Calculated properties

## Ta4NbW [P4/mmm], (110) surface, 9.2 Å film
r2SCAN+SOC results
remark: doubtful
DOS near EF (about ±0.2 eV): 1.027 states/eV per atom

## rhombohedral Y₄N₃ [R3̄m]
HSE06 hybrid DFT results
DOS near EF (about ±0.2 eV): 0.198 states/eV per atom

## tetragonal BaCu₂GaS₄ [I4̄2m], (100)-oriented surface, 15.8 Å film
HSE06 hybrid DFT results
remark: doubtful: the cell's symmetry or starting geometry may have kept it from a lower structure
DOS near EF (about ±0.2 eV): 0.443 states/eV per atom

## Pd4CuIn [C2/m]
v2-sregTM results
DOS near EF (about ±0.2 eV): 0.420 states/eV per atom

## orthorhombic V₃Mo [Cmcm], (010)-oriented surface, 4.2 Å film
r2SCAN meta-GGA results
DOS near EF (about ±0.2 eV): 1.526 states/eV per atom

## tetragonal Hf₂CuIn [I4/mmm]
r2SCAN meta-GGA results
DOS near EF (about ±0.2 eV): 0.627 states/eV per atom

## tetragonal Sc₅IrIn₄ [P4/mmm], (110)-oriented surface, 6.7 Å film
GGA-PBEsol results
remark: doubtful
DOS near EF (about ±0.2 eV): 1.023 states/eV per atom

## tetragonal Rh₂CuAl₃ [P4/mmm], (101)-oriented surface, 11.2 Å film
r2SCAN meta-GGA results
DOS near EF (about ±0.2 eV): 0.372 states/eV per atom

## tetragonal TiNi₄ [I4/m]
GGA-PBEsol results
DOS near EF (about ±0.2 eV): 1.288 states/eV per atom
VRH shear modulus G: 77.39 GPa
polycrystalline Young's modulus (Hill): 207.2 GPa
C11: 305.2 GPa
C12: 153.2 GPa
C13: 183.2 GPa

## orthorhombic Ti₂Pt₃ [Cmcm]
r2SCAN+SOC results
DOS near EF (about ±0.2 eV): 0.587 states/eV per atom

## tetragonal Ta₃Ru₄Al [P4/mmm], (110)-oriented surface, 4.3 Å film
HSE06 hybrid DFT results
DOS near EF (about ±0.2 eV): 0.508 states/eV per atom

## tetragonal Cd₄FeOSe₄ [I4̄]
v2-sregTM results
DOS near EF (about ±0.2 eV): 0.155 states/eV per atom
spin polarisation of the electronic states near the Fermi level: -97.40 %
highest spin magnetic moment among all atomic sites: 3.333 Bohr magnetons